RPBE on r²SCAN geometries gives a Si substitutional on Ta (Si$_{\mathrm{Ta}}$) in tantalum diboride (space group P6/mmm) (remark: not checked against measurements) a Si impurity formation energy, referenced to bulk Si and bulk Ta of 4.04 eV. RPBE on r²SCAN geometries predicts that a Zr substitutional on Ta (Zr$_{\mathrm{Ta}}$) in tantalum nitride (space group P$\bar{6}$2m) (most stable of the symmetry-inequivalent sites) (remark: not checked against measurements; may not be converged with the cell's size) has a Zr impurity formation energy, referenced to bulk Zr and bulk Ta of -1.40 eV. PBE0-D3(BJ) on r²SCAN+rVV10 geometries gives one H2O molecule in CaMgSi$_{2}$O$_{6}$ with an amorphous structure (lowest-energy solute site in one amorphous cell, centred 2.2 Å from the nearest atom of the solute-free host, minimum solute–host separation r(H–O) = 1.43 Å) (remark: not checked against measurements; a learned potential made the glass; for the intact gas, which may also react with the glass) a solution energy (relative to the free gas, negative if bound) of -0.97 eV. PBEsol on r²SCAN geometries gives Au on N's site in Ta4N5 (space group I4/m) (the lowest of the inequivalent sites, rich limits set by the pure elements or spontaneous vacancies, ignoring other compounds) (remark: not checked against measurements) a solution energy of Au under Ta-rich conditions, relative to bulk Au of 2.84 eV and a solution energy of Au under N-rich conditions, relative to bulk Au of 5.10 eV. r2SCAN predicts that interstitial Rh in ZrB2 (space group P6/mmm) (remark: not checked against measurements; may not be converged with the cell's size; it pushes an atom of B off its site) has a dissolution energy of Rh, referenced to bulk Rh of 7.34 eV. RPBE on rescaled r²SCAN geometries predicts that a S interstitial (S$_{\mathrm{i}}$) in ScAl (space group Pm$\bar{3}$m) (most favorable position, S surrounded by 2 Al and 4 Sc atoms, supplied by H$_{2}$S decomposition with H$_{2}$ evolution) (remark: not checked against measurements) has a solution energy without ZPE correction of 0.08 eV and an energy of dissolution (r2SCAN ZPVE included) of 0.02 eV. optB86b-vdW on r²SCAN geometries gives a Pt substitutional on N (Pt$_{\mathrm{N}}$) in Ta$_{5}$N$_{6}$ (space group P6$_{3}$/mcm) (remark: not checked against measurements) a dissolution energy of Pt with bulk Pt and N$_{2}$ as reference states of 4.12 eV. RPBE on rescaled r²SCAN geometries predicts that sulfur trapped by the nitrogen vacancy in TiAlN$_{2}$ (space group I4$_{1}$/amd) (S with 3 Al, 3 Ti, 2 N neighbours, energy includes forming the N vacancy, S source H$_{2}$S with H$_{2}$ as by-product, removed N to the pure element) (remark: not checked against measurements) has a solution energy without ZPE correction of 3.55 eV and an energy of dissolution (r2SCAN ZPVE included) of 3.50 eV. r²SCAN+rVV10 gives one Kr atom in Sc$_{2}$O$_{3}$ with an amorphous structure (lowest-energy solute site in one amorphous cell, centred 0.6 Å from the nearest atom of the solute-free host, minimum solute–host separation r(Kr–Sc) = 2.86 Å) (remark: not checked against measurements; a learned potential made the glass; bonds of the glass change) a solution energy (relative to the free gas, negative if bound) of 1.22 eV and a change in zero-point energy on dissolution of 0.02 eV. RPBE on r²SCAN geometries predicts that a Be substitutional on N (Be$_{\mathrm{N}}$) in Ta$_{4}$N$_{3}$ (space group I4/mmm) (rocksalt superstructure with ordered vacancies, minimum over the inequivalent sites) (remark: not checked against measurements) has a dissolution energy of Be with bulk Be and N$_{2}$ as reference states of 3.01 eV. r²SCAN+rVV10 on r²SCAN geometries gives normal-density amorphous SiO$_{2}$ prepared by bond switching with a single Ag interstitial (net charge +2, Fermi energy at midgap, cell average over ground-state sites) (remark: not checked against measurements; the glass is a bond-switching model) an E$_{sol}$ (ref. bulk Ag) of 5.59 eV and a dissolution energy with respect to a free Ag atom of 2.42 eV. RPBE on r²SCAN geometries gives a Ca substitutional on Ru (Ca$_{\mathrm{Ru}}$) in Ru$_{2}$Al$_{3}$ (space group I4/mmm) (remark: not checked against measurements) a Ca impurity formation energy, referenced to bulk Ca and bulk Ru of 3.51 eV.